Task: estimate the DFT-LDA result for Hf4InRh in No. 123.
Answer: density of states within about 0.2 eV of the Fermi level 0.713 states/eV per atom

Task: estimate the r²SCAN result for Al2AuYZn in No. 107.
Answer: density of states within about 0.2 eV of the Fermi level 0.347 states/eV per atom

Q: What does HSE12 give for CaIr2Zr in No. 123 (remark: doubtful)?
A: The density of states within about 0.2 eV of the Fermi level is 0.281 states/eV per atom and the mean Fermi velocity is 6.959 10⁵ m/s.

Q: What does GGA-PBEsol give for Sc2Se in No. 139 (keeping the Sc2Te lattice)?
A: The density of states within about 0.2 eV of the Fermi level is 0.946 states/eV per atom.

Q: What does GGA-PBEsol give for AsBi2SbY4 in No. 10 (keeping the Sc4AsSbBi2 lattice)?
A: The density of states within about 0.2 eV of the Fermi level is 0.165 states/eV per atom.

Q: What does HSE give for Ta5W in No. 123?
A: The density of states within about 0.2 eV of the Fermi level is 0.901 states/eV per atom.

Task: estimate the OFR2 result for AgBaPdSr in No. 38.
Answer: density of states within about 0.2 eV of the Fermi level 0.502 states/eV per atom and mean Fermi velocity 4.854 10⁵ m/s

Task: estimate the GGA-PBEsol result for Hf2Si in No. 140.
Answer: density of states within about 0.2 eV of the Fermi level 0.410 states/eV per atom